Computed values

Cu₃Al [P4/mmm], [001] axis strained uniaxially by -1.5% by PET-OMat-S (machine-learned potential) => lowest optical-branch frequency at the BZ center (negative for an imaginary mode) 146.7 cm⁻¹